{"compound": "B20 CoSi(001) / NaCl-type TaN(111) (7 atomic planes, N termination) / B20 CoSi(001) interface stack", "system": "listed from the bottom up, matched at 5:12:5 surface cells, strained by up to 2.7%, each crystal's close-packed rows turned from the last one's by 7° then 7°", "method": "PBEsol + Landauer transport", "remark": "the same calculation in r2SCAN missed its lab check on sharp joins of pure metals; an idealized interface; a layer is distorted or partly rebuilt; sensitive to the cell, as the crystal has few channels; its magnetic state is unsure", "spin-up specific resistance [fΩ m²]": 167, "spin-down resistance-area product [fΩ m²]": 167}
{"compound": "solid Os(C9H5F3N3)2(CO)2 (C9H5F3N3 has SMILES FC(F)(F)c1cc(-c2ccccn2)[n-]n1)", "system": "molecular crystal, space group P2/c, 4 formula units per primitive cell, an ordered model of a disordered crystal", "method": "r2SCAN+rVV10//rev-vdW-DF2", "remark": "the same calculation in rev-vdW-DF2 missed its lab check on differences between like compounds; melting and decomposition are ignored; a very soft mode may overstate the entropy and pressure", "log10 VP (Pa, 25 °C)": -11.4, "log10 VP (Pa, 175 °C)": -1.5, "log10 VP (Pa, 225 °C)": 0.4, "log10 VP (Pa, 275 °C)": 2.0, "sublimation temperature at 1 Torr vapor pressure [K]": 554}